First-principles data

PtPdSe2S2 [P21/c], (001) surface, 11.2 Å film
functional: DFT-PBE
remark: doubtful: it includes the strain energy of another functional's geometry
surface energy: 0.63 J/m²

trigonal Mo2Nb [P-3m1]
functional: DFT (LDA)
remark: doubtful: it includes the strain energy of another functional's geometry
energy of formation: -0.07 eV per atom